Rb6Ag3O2 (space group P-3m1) was studied in rev-vdW-DF2, where its net magnetic moment μ equals 0.00 μB/atom.
hexagonal tantalum disilicide was studied in r2SCAN, where its net magnetic moment μ equals 0.00 μB/atom.